First-principles data

According to DFT (r2SCAN), Cu_Ni at the CSL interface between NiAl(110) and bcc Ta(110) (most stable site, one solute atom per 0.70 nm², matched at 2:3 surface cells, rotated by 0°, Ta strained by 0.1% and 0.1%) (remark: an idealized interface, with no sites tried inside the Ta) has a minimum Cu-Al distance from the solute of 2.45 Å, a minimum Cu-Ta distance from the solute of 2.70 Å, a minimum Cu-Ni distance from the solute of 2.87 Å, a Bader partial charge of the Cu impurity atom of -1.45 e and a V_Voronoi of the Cu solute of 13.0 Å^3.